When a Cu-for-Si substitution (CuSi) in orthorhombic BeSiN₂ (space group Pna2₁, no. 33) (1 in 8) is calculated with HSE06, the substitution energy is 8.4 eV. We ran PBEsol on a Zn-for-Si substitution (ZnSi) (site 2 of 2) in moganite (SiO₂) (1 in 18) and found that its substitution energy is 9.4 eV. We ran r²SCAN on the neutral Se vacancy (VSe) in TaNb₄Se₂S₂ (space group C2/m, no. 12) (27-atom cell, from the pure elements) and found that its formation energy is 3.3 eV. We ran PBEsol+DMFT on PtCo₃ intermetallic (space group Fmmm, no. 69) and found that its theoretical band gap is 0.0 eV. We ran HSE06 on Ti2Pt3Ni3 (space group Pmmm) and found that its density of states within about 0.4 eV of the Fermi level is 0.285 states/eV per atom. We ran PET-MAD-S 1.6 (machine-learned potential) on WPt2Cu (space group P4/mmm) (remark: without LO-TO splitting) and found that its highest zone-center phonon is 211 cm-1. When SnPS₃ (space group R-3, no. 148) is calculated with HSEsol, the theoretical smallest direct gap is 2.319 eV. When Re substituting for Ta (site 2 of 2) in 4Hb-TaSe2 (space group P63/mmc) (1 in 12) is calculated with r²SCAN (remark: doubtful: it includes the strain energy of another functional's geometry), the substitution energy is 1.2 eV. When an Al-for-Hg substitution (AlHg) (site 3 of 4) in magnesium mercury telluride (MgHg₄Te₅) (space group Cm, no. 8) (1 in 12) is calculated with r²SCAN, the lattice constant a is 8.097 Å, the lattice constant b is 4.666 Å, the lattice constant c is 18.76 Å, the mean distance from the doped site to its 4 nearest neighbours is 2.673 Å and the change in volume per atom is -0.355 %. When a Pb-for-Ag substitution (PbAg) in strontium silver gallium germanide (SrAg₂GaGe) (space group I4mm, no. 107) (1 in 10) is calculated with PBEsol, the density of states within about 0.4 eV of the Fermi level is 0.368 states/eV per atom. When a Mn-for-Fe substitution (MnFe) (4-fold site) in copper iron nickel oxide (CuFe₄NiO₈) (space group C2/m, no. 12) (25% Mn) is calculated with r²SCAN (remark: doubtful), the net spin moment of the cell is 20 μB and the largest spin moment on one atom is 4.066 μB. We ran PET-OMat-S (machine-learned potential) on the (001) face of barium silicide (Ba₂Si) (space group Pnma, no. 62) (14.9 Å film) and found that its surface energy is 0.3 J/m2. When a Cd-for-Ga substitution (CdGa) (site 1 of 4) in InGa₄BP₆ (space group P1, no. 1) (1 in 8) is calculated with HSE06 (remark: doubtful: it includes the strain energy of another functional's geometry), the substitution energy is 1.6 eV. We ran r2SCAN+D3(BJ)-ATM on an Al-for-Ga substitution (AlGa) in gallium sulfide (Ga₂S₃) (space group I4₁md, no. 109) (1 in 16) and found that its substitution energy is -1.0 eV. We ran PBEsol on TaNbWCo₉ intermetallic (space group Amm2, no. 38) and found that its density of states within about 0.4 eV of the Fermi level is 0.943 states/eV per atom. When a Mg-for-Ti substitution (MgTi) in NiAs-type TiSe (1 in 18) is calculated with r²SCAN, the lattice constant a is 3.487 Å, the lattice constant c is 6.649 Å, the mean distance from the doped site to its 6 nearest neighbours is 2.633 Å and the change in volume per atom is 2.048 %. When a Pt-for-Fe substitution (PtFe) in NbFeNiGa intermetallic (space group I-4m2, no. 119) (1 in 8) is calculated with LDA (remark: doubtful: it includes the strain energy of another functional's geometry), the substitution energy is -0.3 eV. We ran MACE-MPA-0 (machine-learned potential) on a N-for-S substitution (NS) (site 2 of 2) in calcium yttrium sulfide (Ca₂Y₃S₆) (space group C2/m, no. 12) (1 in 18) and found that its substitution energy is 1.4 eV. When the (101) face of Nb₂Ru₃Al intermetallic (space group P4/mmm, no. 123) (11.7 Å film) is calculated with PBEsol, the density of states within about 0.2 eV of the Fermi level is 0.645 states/eV per atom. When a neutral La-on-Mg antisite (9-fold site) in Mg4La3Sc (space group P4/mmm) (32-atom cell, from the pure elements) is calculated with MS-B86bl (remark: doubtful: it includes the strain energy of another functional's geometry), the formation energy is 0.5 eV. We ran r2SCAN+SOC on Pt2GeBi (space group Pbcm) and found that its formation energy is -0.3 eV/atom. We ran r2SCAN+rVV10 on YCo2AlC (space group Cmcm) and found that its volume is 13 Å³/atom. When the neutral O vacancy (VO) (3-fold site) in LaCrP₂O₈ (space group P-3, no. 147) (36-atom cell) is calculated with PBEsol+DMFT, the largest lasting moment of a d shell in the paramagnet is 3.035 μB and the largest instantaneous moment of a d shell is 3.188 μB. We ran optB88-vdW on hcp Ba (space group P63/mmc) and found that its density of states within about 0.2 eV of the Fermi level is 1.379 states/eV per atom and its mean Fermi velocity is 2.779 10⁵ m/s. When Ag substituting for Rh in Nb6FeRh (space group Pm-3) (1 in 4) is calculated with mBEEF (remark: doubtful: the average over energy may be far from the value at the Fermi level itself, and can even change the other way), the density of states within about 0.4 eV of the Fermi level is 0.818 states/eV per atom. When Y₃ZnAl₂ intermetallic (space group P-3m1, no. 164) is calculated with r²SCAN, the formation energy is -0.5 eV/atom. We ran LDA on Pt₂Pd₂Ni₅ intermetallic (space group C2/m, no. 12) (remark: doubtful: it includes the strain energy of another functional's geometry) and found that its formation energy is 0.0 eV/atom. When Cd₂Zn₄S₃Se₃ (space group Pmm2, no. 25) is calculated with HSE06, the theoretical widest gap near the Fermi level is 2.105 eV and the theoretical gap between filled and empty levels is 2.105 eV. When indium aluminum gallium selenide (In₂AlGaSe₄) (space group P1, no. 1) is calculated with HSE06, the hole mass (harmonic mean over directions) is 0.292 m_e. When an isolated sheet of MgV₂O₂F₈ is calculated with r²SCAN, the ionization potential is 10.2 eV. We ran HISS on the neutral Mg vacancy (VMg) in MgZn₃STe₃ (space group Amm2, no. 38) (32-atom cell) and found that its theoretical widest gap near the Fermi level is 0.935 eV, its theoretical gap between filled and empty levels is 0.000 eV, its net spin moment of the cell is 2 μB and its largest spin moment on one atom is 0.287 μB. When Sb₁₆Te₅Se (space group P2/m, no. 10) is calculated with rev-vdW-DF2, the formation energy is -0.1 eV/atom.